DFT results

Formula & Symmetry & System & Theory & Result & observed \\
\hline
ScTi4N5 & R-3m & - & isotropic Eliashberg theory in r²SCAN & superconducting critical temperature T_c from the isotropic Eliashberg equations 8.5 K & - \\
BiPbO₂Cl & Pnma & - & r²SCAN+rVV10 & G-modulus 26 GPa; E-modulus 69 GPa & - \\
boric oxide & Pbcn & - & r²SCAN & G-modulus 171 GPa; E-modulus 380 GPa & B2O3 (amorphous): Young's modulus = 17 GPa; B2O3 (amorphous, glass): shear modulus = 6.55 GPa (298 K) \\
MgHgSi2P4 & I-4 & carriers: both & PBEsol, with the gap widened to HSE06's & optical dielectric constant ε_∞ with the gap opened to match HSE06 9.6; static dielectric constant with the band gap corrected to the HSE06 value 12.5 & - \\
Ga4As3P & P-43m & - & Boltzmann equation in r²SCAN & Wigner coherence term as a fraction of the total lattice thermal conductivity at 300 K (r2SCAN, Boltzmann transport) 1.00 %; ratio of κ_L in the most conductive direction to that in the least conductive at 300 K (Boltzmann transport, r²SCAN) 1.00; 300 K lattice thermal conductivity (LTC) in the lowest-κ direction from r2SCAN Boltzmann transport calculations 38.24 W/mK; ⟨Γ/ω⟩ (phonon BTE, r2SCAN, 300 K) 0.56 %; mean phonon thermal conductivity at 300 K calculated with the r2SCAN functional 38.2 W/mK & - \\
NbAl5 & P-62c & - & PBEsol & logarithmic average phonon frequency ω_log 21.2 meV; λ_L (clean limit) 77 nm; superconducting coherence length in the clean limit 36 nm; superconducting gap variation over the Fermi surface 26 %; λ_ep⟨(ħω)²⟩ 485 meV² & - \\
MgIn2Te2Se2 & C2 & - & r²SCAN+rVV10 & mean atomic volume 31.8 Å³/atom & - \\
sodium hexafluorohafnate(IV) & P-3m1 & - & r²SCAN0 & ε_inf 1.88; frequency of the softest optical mode at the Brillouin-zone center -123 1/cm; maximum zone-center phonon frequency with LO-TO splitting 633 1/cm & - \\
Ta₃B₂S₃ & P3m1 & - & linear response in r²SCAN & dimensionless e-ph coupling constant 0.36 & - \\
Ta₂TiN₃ & P6₃/mmc & - & r²SCAN & bulk modulus K 329 GPa & - \\
Ti₄AlN₅ & R-3m & - & r²SCAN & G-modulus 200 GPa; E-modulus 488 GPa & - \\
CoVAs & F-43m & - & OFR2 & calculated density 7.47 g cm⁻³; electronic DOS g(E_F) 0.84 per eV per atom & - \\